HSE06 gives Cl<sub>6</sub>STl<sub>2</sub> (Immm) (on the lattice of K2SCl6) a lowest optical-branch frequency at the BZ center (negative for an imaginary mode) of 27.24 1/cm.
rigid-ion Morse (force field) gives BaCa<sub>4</sub>O<sub>5</sub> (C2/m) a lowest optical-branch frequency at the BZ center (negative for an imaginary mode) of 98.90 1/cm.
GAM gives titanium monosilicide (TiSi) (P4/mmm) (on the lattice of TiAl) a lowest optical-branch frequency at the BZ center (negative for an imaginary mode) of 235.3 1/cm.
rVV10 gives C<sub>2</sub>F<sub>6</sub>O<sub>3</sub> (P-1) (at 4.5 GPa) a lowest optical-branch frequency at the BZ center (negative for an imaginary mode) of 59.12 1/cm.